When Cu7Ag [P-6m2] is calculated with SCAN, the density of states within about 0.4 eV of the Fermi energy is 0.326 states/eV per atom.